tetragonal LaHfRh2 (P4/mmm, No. 123) / PET-OMat-S (machine-learned potential) / lowest Γ-point phonon frequency excluding acoustic modes (imaginary reported as negative): 55.48 1/cm
tetragonal MgYZr2C (P4/mmm, No. 123) / PET-OMAD-S (machine-learned potential) / lowest Γ-point phonon frequency excluding acoustic modes (imaginary reported as negative): 129.2 1/cm
ZrV4Hf (F-43m) / PET-MAD-S 1.6 (machine-learned potential) / lowest Γ-point phonon frequency excluding acoustic modes (imaginary reported as negative): 60.17 1/cm
Zr3N4 (Fd-3m) / GGA-PBEsol / lowest Γ-point phonon frequency excluding acoustic modes (imaginary reported as negative): 79.69 1/cm
orthorhombic HfSiC2 (Pmc2_1, No. 26), -2.4% (001) biaxial strain / GGA-PBEsol / lowest Γ-point phonon frequency excluding acoustic modes (imaginary reported as negative): 66.84 1/cm
trigonal Ba2MgH6 (P-3m1, No. 164) / GGA-PBEsol / lowest Γ-point phonon frequency excluding acoustic modes (imaginary reported as negative): 101.6 1/cm / average high-frequency dielectric constant: 5.193 / orientationally averaged refractive index in the long-wavelength limit: 2.279 / double refraction (n_e − n_o): 0.040
Ba2CuS3 (Immm) / optB88-vdW / lowest Γ-point phonon frequency excluding acoustic modes (imaginary reported as negative): 61.09 1/cm
tetragonal AgAlSiS4 (I-4, No. 82) / r²SCAN / lowest Γ-point phonon frequency excluding acoustic modes (imaginary reported as negative): 64.91 1/cm / average high-frequency dielectric constant: 4.947 / orientationally averaged refractive index in the long-wavelength limit: 2.224 / double refraction (n_e − n_o): -0.015
ramsdellite titania (Pnma, No. 62), +2.4% (100) biaxial strain / r²SCAN / lowest Γ-point phonon frequency excluding acoustic modes (imaginary reported as negative): 54.52 1/cm / average high-frequency dielectric constant: 5.700 / orientationally averaged refractive index in the long-wavelength limit: 2.388; vs measured: unstrained TiO2 (anatase, I41/amd): refractive index = 2.6 (at 589 nm, single value); unstrained TiO2 (rutile, P42/mnm): electronic permittivity = 7.3 (square of refractive index)
rhombohedral La2Si2Te (R-3m, No. 166) / PET-OMat-S (machine-learned potential) / lowest Γ-point phonon frequency excluding acoustic modes (imaginary reported as negative): 96.38 1/cm
sudovikovite (platinum diselenide), [11-20]–[0001] shear strain: +1.5% / HSE06+D3(BJ) (remark: doubtful: it relaxed to a cell whose proportions differ from the given one's by over 8%) / lowest Γ-point phonon frequency excluding acoustic modes (imaginary reported as negative): 187.6 1/cm
tetragonal platinum monosulfide (P4_2/mmc, No. 131), uniaxially strained by -1% along [100] / r²SCAN / lowest Γ-point phonon frequency excluding acoustic modes (imaginary reported as negative): 108.6 1/cm